Calculated properties

| crystal | symmetry | case | method | remark | result |
|---|---|---|---|---|---|
| YHg | Pm-3m | - | DFT (LDA) | - | electronic density of states near the Fermi level (within about 0.4 eV) 0.959 states/eV per atom |
| TaVP2 | Imm2 | - | optB86b-vdW | doubtful | electronic density of states near the Fermi level (within about 0.2 eV) 0.228 states/eV per atom |
| Sc2InN3 | P-3m1 | - | PET-OMat-S+D3(BJ) (machine-learned potential) | - | volume per atom 11.7 A^3/atom |
| PVO4 | I-4 | - | DFT-PBE | without LO-TO splitting | highest optical phonon frequency at Γ 987 cm⁻¹ |
| Ga4AsPSb2 | Pm | neutral phosphorus self-interstitial, 32-atom cell | r2SCAN+D4 | - | net spin magnetisation per cell 1 μB; max. atomic spin moment ms 0.192 μB |
| VSe2 | P-3m1 | sheet, 2 layers | PBE+D3(BJ) | - | electronic density of states near the Fermi level (within about 0.2 eV) 0.603 states/eV per atom; spin polarization near the Fermi level -7.62 %; max. atomic spin moment ms 0.511 μB |
| NiPd3Ge2Si2 | Pm | - | DFT-PBEsol | - | calculated density 8.260 g/cm³; average nearest-neighbour interatomic distance 2.401 Å; length of lattice vector a 5.524 Å; b-axis lattice constant 3.480 Å; lattice constant c 6.059 Å; lattice parameter β (conventional cell) 90.01 degrees |
| InGa2AlP4 | Cm | (010) surface, 7.9 Å film | DFT-PBE | - | conduction band minimum below the vacuum level 4.07 eV |
| (110) zinc-blende titanium carbide surface | F-43m | 11.6 Å film | DFT-PBEsol | doubtful: the gap is so narrow that the bands may be crossed or inverted | calculated VBM–CBM gap 0.11 eV |
| (11-20) wurtzite cadmium selenide surface | P63mc | 4.3 Å film | BLYP+D3(BJ) | - | E_surf 0.51 J m-2 |
| (110) RuAl2 surface | I4/mmm | 4.4 Å film | DFT-PBE | - | work function φ 4.36 eV |
| ZrNCl | R-3m | sheet, 3 layers | vdW-DF-cx | - | conduction band minimum below the vacuum level 4.89 eV |
| (010) NbVC surface | P21/m | 4.5 Å film | optB88-vdW | - | work function φ 3.83 eV |
| NbWS2Se2 | P-6m2 | antimony substituting for sulfur, 1 in 8 | DFT-r2SCAN | - | electronic density of states near the Fermi level (within about 0.4 eV) 0.375 states/eV per atom |
| (11-20) MgZnNF surface | P-6m2 | 7.0 Å film | HSEsol | - | ionization potential (IP) 5.40 eV |
| Cd2ZnS3 | C2 | (100) surface, 12.0 Å film | DFT-PBEsol | - | ionization potential (IP) 6.02 eV |
| (001) MnP-type nickel monosilicide surface | Pnma | 8.3 Å film | MACE-MPA-0 (machine-learned potential) | - | E_surf 1.88 J m-2 |
| In2AlN3 | P3m1 | neutral missing nitrogen atom (site 6 of 6), 48-atom cell, from the pure elements | DFT-PBE | - | E_form 3.00 eV |
| (11-20) MgZnO2 surface | R3m | 4.9 Å film | PBE+D3(BJ) | - | conduction band minimum below the vacuum level 3.47 eV |
| NiRu3 | Pm-3m | - | DFT-PBE | - | calculated VBM–CBM gap 0.00 eV |
| TiSnS4 | P2/m | atomically thin sheet, 2 layers | r2SCAN+rVV10 | - | conduction band minimum below the vacuum level 6.48 eV |
| Hf2Zr4CN5 | C2/m | - | DFT-PBEsol | - | ΔHf -1.84 eV atom⁻¹ |
| MgCd2C3N6 | C2/m | - | DFT-PBEsol | - | bulk elastic modulus 99 GPa |
| (10-10) W2Mo surface | P-3m1 | 15.4 Å film | DFT-PBE | - | electronic density of states near the Fermi level (within about 0.2 eV) 0.586 states/eV per atom |